HSE06 gives a P-for-Se substitution (site 2 of 3) in Mg2CdSe3 in Cc, No. 9 (1 in 18) a calculated widest gap near the Fermi level of 1.488 eV, a calculated gap between filled and empty levels of 1.093 eV, a net spin moment of the cell of 1 μB and a largest spin moment on one atom of 0.310 μB.